DFT results

a 3-atom Ir cluster on α-cristobalite SiO2(101) with 4.9 single silanols per nm², unreacted with the surface by DFT-PBEsol (remark: the same calculation in r2SCAN+rVV10 missed its lab check; may include a change of the surface itself; rests on an intact structure that is metastable against reacting with the surface) → energy of the heaped or upright form less the flat-lying form -0.19 eV
cluster of 3 Pd atoms on W(110), unreacted with the surface by r2SCAN+rVV10 (remark: this method missed its lab check) → energy of the heaped or upright form less the flat-lying form 2.80 eV